With LC-ωPBE-D3(BJ)/SMD//B3LYP-D4, we obtain for HF-mediated Si–O bond hydrolysis in Si(OSiH3)F2–OSiH3 (SiO2 cluster model) in water (3 further explicit waters, etchant at 1 mol/L, associative path) (remark: this method missed its lab check; the change with temperature is unreliable) a log10(k_Eyring/s⁻¹) per bond at 80 °C with 1 mol/L etchant of 2.0. With r2SCAN, we obtain for polar orthorhombic (Pca21) Hf0.75Zr0.25O2 with uncompensated vacancies on 4.69% of the O sites (stress-free, one quasi-random Hf24Zr8O61 cell) (remark: not checked against measurements) an a lattice parameter of 5.250 Å, a b-axis lattice parameter of 5.038 Å and a unit-cell parameter c of 5.052 Å. With LAK on r²SCAN geometries, we obtain for an O atom (bonded to 3 Ga; 2.73 Å from the defect) at an O vacancy holding two H (charge +2; as one H on metal and a hydroxyl; the missing O was bonded to 3 Ga; nearest metals Ga at 1.8 Å, Ga at 1.9 Å, Ga at 2.4 Å, Ga at 3.1 Å and Ga at 3.5 Å) in amorphous Ga2O3 (remark: such values missed their lab check; a learned potential made the glass) a ¹⁷O quadrupole coupling constant (C_Q) of 5.66 MHz. Calculations on the etch step *Zn + *OH + HCl(g) → *Zn-Cl + H2O(g) (HCl turning OH into H2O, with its Cl going to Zn) on amorphous InGaZnO4 surface with 6.9 OH nm⁻² (1.16 nm² cell) with r²SCAN+rVV10 (remark: not checked against measurements; one patch of a glass that a learned potential made; the surface is metastable, as it has a lower form) yield a minimum ΔE_rxn over the sites sampled (separated reactants → separated products) of -0.83 eV.